| compound | space group | case | theory | remark | result |
|---|---|---|---|---|---|
| α-MnMoO4-type chromium(III) vanadate(010) surface | - | terminated by 2 O (out of 6 O), with Cr, half a plane of V, 4 O (out of 6 O) and Cr2V2O4 beneath, from the bulk band edges | r2SCAN+U | - | electron affinity 4.36 eV |
| Ag2AsPSe4(1-10) surface | #1 | Se-terminated, with As, Se and Ag beneath, from the bulk band edges | DFT-HSE06 | - | electron affinity 3.73 eV |
| PbGa2PaBr8 | #10 | - | r2SCAN+rVV10 | - | m(Pa) 0.97 μB |
| hafnon (hafnium(IV) silicate) | - | B substitutional on O | DD-RSH-CAM | further charges may be stable | double acceptor level (−/2−) above E_v 6.66 eV; double acceptor level (−/2−) below E_c 2.26 eV; triple acceptor level (2−/3−) above E_v 7.25 eV; triple acceptor level (2−/3−) below E_c 1.67 eV |
| cubic indium monophosphide | #216 | C substitutional on P next to a C substitutional on P | DFT-HSE06 | - | association energy (positive = bound) for C_P^{-} + C_P^{-} + 4 h⁺ -> (C_P-C_P)^{2+} 2.85 eV; association energy (positive = bound) for C_P^{-} + C_P^{-} -> (C_P-C_P)^{2-} -0.38 eV |
| CaSc2TiO6 | #146 | O vacancy defect, 9b position, fractional coordinates 0.08, 0.71, 0.28 | r2SCAN with HSE06 band edges | further charges may be stable | emission FWHM at 300 K for hole capture in charge state +1 0.64 eV |
| La2Mg4CoCu(102) surface | #38 | terminated by half a plane of La, with La and Mg beneath and, on the other side, terminated by half a plane of La, with Mg beneath | DFT-r2SCAN | - | surface energy averaged over both terminations 0.97 J m⁻²; average of the principal surface stresses (mean of both faces, tension positive) 0.4 N/m |
| InSbSe3 | Pnma | (102) surface, ending in Se over InSbSe, from the bulk band edges | DFT-HSE06 | - | ionization potential 6.10 eV |